DFT results

HSE (33% exact exchange) defect energies with PBEsol corrections in mass action run on carbon-doped GaAs with a dopant concentration of 10^16.4 cm⁻³, annealed at 400 °C after growth at 600 °C, an anion share of 0.38 and a hydrogen pressure of 10^−1 bar finished: log10 of the free hole concentration p in cm⁻³ = 16.39, log₁₀ of the charge carried by compensating defects in e per cm³ = 14.14